Calculated properties

Al(CH3)ClF* dissociation to Al(CH3)F* + Cl* on the (110) face of Al-terminated D0₂₃ (ZrAl3-type) ZrAl3
functional: rev-vdW-DF2
Al-Cl distance in the transition state (breaking bond): 3.05 Å
magnitude of the transition state's imaginary frequency (rigid slab): 73 cm-1
net Bader charge on the adsorbate in the transition state: -1.26 e
zero-point correction to the forward barrier: -0.01 eV

reaction Al(hfac)Cl* → Al(hfac)* + Cl* on Al/Cu-terminated θ-CuAl2(101), hfac: hexafluoroacetylacetonate
functional: rev-vdW-DF2
Al-Cl distance in the transition state (breaking bond): 3.40 Å
magnitude of the transition state's imaginary frequency (rigid slab): 54 cm-1
net Bader charge on the adsorbate in the transition state: -1.38 e
zero-point correction to the forward barrier: -0.02 eV

dissociation of adsorbed AlCl into adsorbed Al and Cl on the Al-terminated Ni2Al3(10-11) surface
functional: rev-vdW-DF2
remark: the saddle has no imaginary mode on a rigid slab
Al-Cl distance in the transition state (breaking bond): 3.09 Å
net Bader charge on the adsorbate in the transition state: -0.63 e
zero-point correction to the forward barrier: -0.02 eV